Calculated properties

N3 Nb4 in No. 139, Sn_N defect, most stable of the symmetry-inequivalent sites, chemical-potential limits from the pure elements or the onset of spontaneous vacancies, other compounds neglected / PBEsol on r²SCAN geometries (remark: not checked against measurements) / solution energy of Sn under Nb-rich conditions, relative to bulk Sn 7.19 eV / solution energy of Sn under N-rich conditions, relative to bulk Sn 9.91 eV
scandium and hydrogen co-doped monoclinic Hf0.5Zr0.5O2 (P21/c) with cation-site and anion-site dopant fractions of 3.12% and 1.56% respectively, zero pressure, one Zr16Hf15ScO63H SQS / HSE06 on r²SCAN+rVV10 geometries (remark: not checked against measurements) / ΔE vs. Pca2_1 -67.9 meV per formula unit
aqueous cleavage of the Si-H bond of Si-H at a corner of a ten-atom cage cut from silicon and capped with H, as on a (111) face (a cluster model of silicon) by OH⁻ with N(CH3)4⁺, 3 extra explicit H2O, [preassociated etchant] = 1 M, associative mechanism / PBE0-D3(BJ)/SMD//B3LYP-D4 (remark: this method missed its lab check) / Gibbs free energy barrier at 25 °C (largest rise from the reactants or any preceding minimum) 67.1 kJ/mol / base-10 logarithm of the per-bond Eyring rate in s⁻¹ at 25 °C and a pre-associated etchant concentration of 1 mol L⁻¹ 1.0
substitutional Zn on the Ta site in amorphous Ta50C25N25, averaged over sites / RPBE on r²SCAN geometries (remark: not checked against measurements; a learned potential made the glass) / ΔE_sub, reference: bulk Zn, bulk Ta 2.01 eV
amorphous Ga-Zn mixed oxide with a molar Ga-to-Zn ratio of 2:1, Ga atom (bonded to 4 O; 2.43 Å from the defect) at interstitial H (charge -1; as a hydroxyl; nearest metals Ga at 2.4 Å, Zn at 2.5 Å, Zn at 2.6 Å, Zn at 2.6 Å and Ga at 2.7 Å) / DFT-r2SCAN (remark: not checked against measurements; a learned potential made the glass; metals trap two of the electrons; includes a lasting rearrangement of the glass; without the cell's charged background, about 0.2 eV higher per unit of positive charge; with the core hole its sign may differ) / initial-state Ga 1s binding energy relative to the average for gallium in the defect-free film 0.37 eV / initial-state Ga 1s core-level binding energy shift relative to the same atom in the defect-free structure 0.42 eV
C diffusion along the coherent interface of Rh(111) with Ru(0001), 1:1 coincidence cell, rotation angle 0°, Ru strained by -0.6% and -0.6% / RPBE (remark: the same calculation in r2SCAN missed its lab check; an idealized interface) / E_segr vs the solute in its ground-state site in bulk Rh (<0 = bound) -0.08 eV
clean IrO2(110) slab, etch step SF6(g) → 3 F (each on 1 Ir) + SF3 (on 1 O) (SF6 breaking its S-F bond), periodic surface cell, 1.20 nm² in area / transition-state theory on r²SCAN+rVV10 (remark: not checked against measurements; a structure isn't fully relaxed) / log10 of the rate coefficient in s⁻¹ for crossing the activation barrier from the adsorbed state, 25 °C 11.3
an O vacancy with added F near the interface of SiO2 on the polar faces of 4H-SiC, 2.6 Å into the amorphous SiO2 from interface 1, the Si face, (0001), of 4H-SiC against SiO2 / DFT-r2SCAN (remark: one site in one model; the passivant doesn't stay bonded at the defect; a nearby site is lower; a lower state of another sort isn't counted; not checked against measurements) / passivation energy E_pass vs. F2 molecules at E_F = E_v + E_g/2 of 4H-SiC (exothermic if negative) -4.32 eV / energy of passivation by HF with release of 1/2 H2 (exothermic if negative), Fermi level at mid-gap of 4H-SiC -1.51 eV
gas-phase addition pathway from WO2Cl2 + HF to WO(OH)Cl2F / ωB97M-V//ωB97X-D3(BJ) (remark: not checked against measurements; part of the path wasn't followed, so the barrier may be higher) / enthalpy of activation at 298 K (singlet pathway, from separated reactants) 24.4 kJ/mol
amorphous In-Ga-Zn oxide (In:Ga:Zn = 1:1:4), In atom (bonded to 5 O; 3.97 Å from the defect) at an O vacancy (charge 0; the missing O was bonded to 1 In, 1 Ga and 2 Zn; nearest metals Ga at 1.6 Å, Zn at 1.7 Å, In at 2.1 Å, Zn at 2.6 Å and Ga at 3.3 Å) / DFT-r2SCAN (remark: such values missed their lab check, which had only other elements; a learned potential made the glass) / C_Q (e²qQ/h) of ¹¹⁵In 66 MHz / asymmetry parameter of the nuclear quadrupole interaction 0.71
diamond cubic Si, (Cr_i–Zn_Si) defect complex, lowest-energy configuration for each charge state / DFT-HSE06 / lowest eigenvalue of the elastic dipole tensor in charge state 0 (positive for lattice expansion) 2.3 eV / median of the three elastic dipole tensor eigenvalues for the defect with charge 0 (positive when the crystal tends to expand) 6.0 eV / elastic dipole tensor, max. principal value (q = 0, > 0 for expansion) 9.6 eV
SiC in P63mc, Mo on Si's site at the Si core of the basal 30° Shockley partial, 4H polytype, Burgers vector 1/3⟨1-100⟩, line along ⟨11-20⟩, glide plane (0001), core structure: glide set, with its core atoms paired along the line, one defect per 12.3 Å of line / HSE06 on r²SCAN geometries (remark: not checked against measurements) / charge transition level ε(0/-1) in the bulk, relative to the VBM 3.08 eV
adsorbate-free Rh(111) surface, ordered monolayer of the thiol C11H25NS (R-SH → RS* + ½ H2, R = 11-aminoundecyl) / optB88-vdW on rev-vdW-DF2 geometries (remark: not checked against measurements; a small difference, which magnifies errors) / differential reaction energy per molecule from 4.02 to 4.60 molecules/nm² (negative = favorable) -2.2 eV / differential reaction energy per molecule from 4.60 to 5.36 molecules/nm² (negative = favorable) -2.7 eV
TiN/o-Hf0.5Zr0.5O2/TiN stack in short circuit ((001)-oriented Pca2_1 film, Ti-terminated (111) electrodes), 8 cation planes thick, ordered alloy, rock-salt TiN strained to fit the film, abrupt single-domain model, polarization counted from cubic fluorite, with La in place of all the outermost cations and 1/2 O removed for each outermost cation at its top interface, polarized away from the top interface / RPBE on r²SCAN+rVV10 geometries (remark: not checked against measurements; the film became distorted at an interface; the reference film became distorted at an interface) / top-interface CBO shift from the stoichiometric-interface value 0.83 eV
W(110)-(2×1)-O surface (0.5 ML, threefold hollow sites), reaction N2H4 → NHNH2* + H* (dissociative adsorption), slab model with a 1.13 nm² lateral cell / rev-vdW-DF2//r²SCAN+rVV10 (remark: not checked against measurements) / binding energy before reaction (negative if bound) -1.53 eV / energy of the product relative to the separated reactants -1.30 eV / reaction energy for the lowest-energy site found, from separated reactants to product -2.64 eV
Zr at the Σ19(331)[1-10] STGB in fcc Cu, one solute per 1.11 nm² of GB, occupying the most loosely packed Cu site / DFT-r2SCAN (remark: this method missed its lab check) / E_seg vs. substitutional solute in bulk Cu (E_seg < 0: segregation favored) -0.73 eV